DFT results

Q: What does LAK on r2SCAN geometries give for an In atom (bonded to 5 O; 2.47 Å from the defect) at an O vacancy (charge 0; the missing O was bonded to 2 Ga and 1 Zn; nearest metals Ga at 1.5 Å, Zn at 1.8 Å, In at 2.5 Å, Ga at 3.0 Å and Zn at 3.2 Å) in amorphous mixed oxide of indium, gallium and zinc in the atomic proportions 2:3:1 (remark: such values missed their lab check, which had only other elements; a learned potential made the glass; the sign means little, as η is near 1)?
A: The ¹¹⁵In NMR quadrupolar coupling parameter C_Q is -307 MHz.

Task: estimate the HSE06 on r2SCAN geometries result for an In atom (bonded to 6 O at 2.08 to 2.33 Å) in amorphous In-Ga-Zn oxide (In:Ga:Zn = 10:1:1) (defect-free, quenched sample 5) (remark: such values missed their lab check, which had only other elements; a learned potential made the glass).
Answer: ¹¹⁵In NMR quadrupolar coupling parameter C_Q 115 MHz

Q: What does r2SCAN meta-GGA give for an In atom (bonded to 5 O at 2.11 to 2.38 Å) in amorphous oxide of In and Ga in the atomic ratio 3:1 (quenched, defect-free, sample ID 7) (remark: such values missed their lab check, which had only other elements; a learned potential made the glass; the sign means little, as η is near 1)?
A: The ¹¹⁵In NMR quadrupolar coupling parameter C_Q is 160 MHz and the electric field gradient asymmetry parameter is 0.94.

Task: estimate the HSE06 on r2SCAN geometries result for an In atom (bonded to 5 O; to 6 O without the defect; 2.61 Å from the defect) at an O vacancy holding one H (charge -1; as H on metal; the missing O was bonded to 2 In, 1 Ga and 1 Zn; nearest metals Zn at 1.8 Å, Ga at 2.0 Å, In at 2.2 Å, In at 2.6 Å and In at 3.3 Å) in amorphous mixed oxide of indium, gallium and zinc in the atomic proportions 3:2:1 (remark: such values missed their lab check, which had only other elements; a learned potential made the glass; it may ionize in a larger cell; metals trap two of the electrons, and in HSE06 such forms are almost never as stable as charge +1; includes a lasting rearrangement of the glass).
Answer: ¹¹⁵In NMR quadrupolar coupling parameter C_Q 265 MHz